compound & space group & system & method & mean density of states in a window of roughly ±0.2 eV centred on E$_F$ [states/eV per atom] \\
\hline
Ti$_2$Pd$_3$Au$_4$ & C2/m & - & HSE & 0.281 \\
La$_4$Al$_3$In & C2/m & - & rev-vdW-DF2 & 0.572 \\
CuGa2S4 & P-3m1 & on the lattice of CrGa2S4 & rVV10 & 0.417 \\
Sr$_4$AuZn$_3$ & Pmm2 & - & AM05 & 0.777 \\